First-principles data

Q: What does r2SCAN meta-GGA give for an O atom (bonded to 1 In and 2 Ga at 1.90 to 2.07 Å) in amorphous oxide of In and Ga in the atomic ratio 1:2 (sample 8, generated by quenching, no defect introduced) (remark: such values missed their lab check; a learned potential made the glass)?
A: The ¹⁷O quadrupole coupling C_Q (eQV_zz/h) is 4.23 MHz and the η_Q is 0.61.

Q: What does r2SCAN meta-GGA give for an O atom (bonded to 2 In and 1 Ga; 2.53 Å from the defect) at interstitial H (charge -1; as H on metal; nearest metals Ga at 1.7 Å, Ga at 1.8 Å, Ga at 2.6 Å, Zn at 2.7 Å and In at 3.1 Å) in amorphous 1:4:1 indium-gallium-zinc oxide (remark: such values missed their lab check; a learned potential made the glass; usually not the lowest form at this charge)?
A: The ¹⁷O quadrupole coupling C_Q (eQV_zz/h) is 4.70 MHz and the η_Q is 0.74.

Q: What does r2SCAN meta-GGA give for an O atom (bonded to 2 In and 1 Ga; 3.78 Å from the defect) at an O vacancy holding two H (charge 0; as two H on metals; the missing O was bonded to 2 In and 2 Zn; nearest metals Zn at 1.8 Å, In at 2.2 Å, In at 2.4 Å, Zn at 2.6 Å and Ga at 3.3 Å) in amorphous 1:1:2 indium-gallium-zinc oxide (remark: such values missed their lab check; a learned potential made the glass; the sign means little, as η is near 1)?
A: The ¹⁷O quadrupole coupling C_Q (eQV_zz/h) is 4.08 MHz and the η_Q is 0.91.

Q: What does HSE06 on r²SCAN geometries give for an O atom (bonded to 3 Ga; 2.36 Å from the defect) at an O vacancy with one H 2.6 Å away (charge -1; as H on metal; the missing O was bonded to 4 Ga; the metals nearest to the vacant site are Ga at 1.5 Å, Ga at 1.8 Å, Ga at 2.3 Å, Ga at 2.3 Å and Ga at 3.3 Å) in amorphous Ga2O3 (remark: such values missed their lab check; a learned potential made the glass; metals trap two of the electrons)?
A: The ¹⁷O quadrupole coupling C_Q (eQV_zz/h) is 4.50 MHz.

Q: What does r2SCAN meta-GGA give for an O atom (bonded to 4 Zn; 3.28 Å from the defect) at an O vacancy holding one H (charge -1; as H on metal; the missing O was bonded to 2 In and 2 Zn; nearest metals In at 2.2 Å, In at 2.3 Å, Zn at 2.4 Å, Ga at 2.9 Å and Zn at 3.0 Å) in amorphous In-Ga-Zn oxide (In:Ga:Zn = 2:1:3) (remark: such values missed their lab check; a learned potential made the glass; it may ionize in a larger cell; metals trap two of the electrons, and in HSE06 such forms are almost never as stable as charge +1)?
A: The ¹⁷O quadrupole coupling C_Q (eQV_zz/h) is -2.66 MHz and the η_Q is 0.06.

Q: What does HSE06 on r²SCAN geometries give for an O atom (bonded to 2 In and 2 Zn at 1.90 to 2.42 Å) in amorphous 3:2:1 indium-gallium-zinc oxide (sample 7, generated by quenching, no defect introduced) (remark: such values missed their lab check; a learned potential made the glass; the sign means little, as η is near 1)?
A: The ¹⁷O quadrupole coupling C_Q (eQV_zz/h) is -2.55 MHz.

Q: What does HSE06 on r²SCAN geometries give for an O atom (bonded to 1 In and 2 Zn; to 1 In, 1 Ga and 2 Zn without the defect; 3.05 Å from the defect) at interstitial H (charge -1; as a hydroxyl; nearest metals Zn at 2.5 Å, Zn at 2.6 Å, In at 2.8 Å, Ga at 2.9 Å and Zn at 3.1 Å) in underdense amorphous InGaZnO₄ of density 5.24 g/cm³ (remark: such values missed their lab check; a learned potential made the glass; the structure isn't a minimum in HSE06; metals trap two of the electrons, and in HSE06 such forms are almost never as stable as charge +1)?
A: The ¹⁷O quadrupole coupling C_Q (eQV_zz/h) is 4.86 MHz.

Q: What does HSE06 on r²SCAN geometries give for an O atom (bonded to 4 Zn; 3.37 Å from the defect) at an O vacancy holding one H (charge -1; as H on metal; the missing O was bonded to 2 In and 2 Zn; nearest metals Zn at 2.1 Å, In at 2.2 Å, In at 2.3 Å, Zn at 2.8 Å and Zn at 3.0 Å) in amorphous oxide of In and Zn in the atomic ratio 1:3 (remark: such values missed their lab check; a learned potential made the glass; it may ionize in a larger cell; metals trap two of the electrons, and in HSE06 such forms are almost never as stable as charge +1; the sign means little, as η is near 1)?
A: The ¹⁷O quadrupole coupling C_Q (eQV_zz/h) is -1.22 MHz.

Task: estimate the r2SCAN meta-GGA result for an O atom (bonded to 3 In and 1 Zn; 2.84 Å from the defect) at an O vacancy (charge 0; the missing O was bonded to 2 In and 1 Zn; nearest metals In at 1.5 Å, In at 1.9 Å, Zn at 2.1 Å, Zn at 3.6 Å and In at 3.6 Å) in amorphous In-Zn oxide (In:Zn = 2:1) (remark: such values missed their lab check; a learned potential made the glass; includes a lasting rearrangement of the glass).
Answer: ¹⁷O quadrupole coupling C_Q (eQV_zz/h) 2.66 MHz and η_Q 0.15

Task: estimate the HSE06 on r²SCAN geometries result for an O atom (bonded to 4 In; 2.76 Å from the defect) at an O vacancy holding two H (charge +2; as one H on metal and a hydroxyl; the missing O was bonded to 2 Ga and 1 Zn; nearest metals Ga at 1.8 Å, Zn at 1.9 Å, Ga at 2.8 Å, Ga at 3.2 Å and In at 3.5 Å) in amorphous 10:1:1 indium-gallium-zinc oxide (remark: such values missed their lab check; a learned potential made the glass).
Answer: ¹⁷O quadrupole coupling C_Q (eQV_zz/h) 3.38 MHz

Q: What does HSE06 on r²SCAN geometries give for an O atom (bonded to 2 In and 1 Ga; 3.72 Å from the defect) at an O vacancy holding two H (charge 0; as two H on metals; the missing O was bonded to 3 In and 1 Zn; nearest metals In at 2.1 Å, In at 2.1 Å, Zn at 2.3 Å, In at 2.5 Å and Zn at 2.9 Å) in amorphous 3:1:1 indium-gallium-zinc oxide (remark: such values missed their lab check; a learned potential made the glass)?
A: The ¹⁷O quadrupole coupling C_Q (eQV_zz/h) is 6.29 MHz.

Task: estimate the LAK on r²SCAN geometries result for an O atom (bonded to 2 Ga and 1 Zn; 3.96 Å from the defect) at interstitial H (charge -1; as H on metal; nearest metals Zn at 1.6 Å, Ga at 1.8 Å, Ga at 2.7 Å, Ga at 2.8 Å and Ga at 2.8 Å) in amorphous oxide of Ga and Zn in the atomic ratio 5:1 (remark: such values missed their lab check; a learned potential made the glass; usually not the lowest form at this charge).
Answer: ¹⁷O quadrupole coupling C_Q (eQV_zz/h) 4.43 MHz

Q: What does r2SCAN meta-GGA give for an O atom (bonded to 1 In and 2 Ga; 3.91 Å from the defect) at interstitial H (charge +1; as a hydroxyl; nearest metals Zn at 2.3 Å, Ga at 2.6 Å, In at 2.6 Å, In at 2.7 Å and Ga at 2.9 Å) in amorphous 2:3:1 indium-gallium-zinc oxide (remark: such values missed their lab check; a learned potential made the glass)?
A: The ¹⁷O quadrupole coupling C_Q (eQV_zz/h) is 5.95 MHz and the η_Q is 0.60.

Q: What does HSE06 on r²SCAN geometries give for an O atom (bonded to 4 In; 3.98 Å from the defect) at interstitial H (charge +1; as a hydroxyl; nearest metals In at 2.3 Å, In at 2.5 Å, In at 2.8 Å, In at 2.8 Å and In at 2.8 Å) in amorphous oxide of In and Ga in the atomic ratio 2:1 (remark: such values missed their lab check; a learned potential made the glass)?
A: The ¹⁷O quadrupole coupling C_Q (eQV_zz/h) is 1.29 MHz.

Q: What does HSE06 on r²SCAN geometries give for an O atom (bonded to 3 In and 1 Ga at 1.89 to 2.28 Å) in amorphous In-Ga oxide (In:Ga = 3:1) (defect-free, quenched sample 6) (remark: such values missed their lab check; a learned potential made the glass)?
A: The ¹⁷O quadrupole coupling C_Q (eQV_zz/h) is 1.64 MHz.

Task: estimate the HSE06 on r²SCAN geometries result for an O atom (bonded to 5 In; 3.20 Å from the defect) at an O vacancy (charge +2; the missing O was bonded to 3 In and 2 Zn; nearest metals In at 2.3 Å, Zn at 2.5 Å, In at 2.5 Å, Zn at 2.5 Å and In at 2.6 Å) in amorphous In-Ga-Zn oxide (In:Ga:Zn = 4:1:1) (remark: such values missed their lab check; a learned potential made the glass; includes a lasting rearrangement of the glass).
Answer: ¹⁷O quadrupole coupling C_Q (eQV_zz/h) 2.73 MHz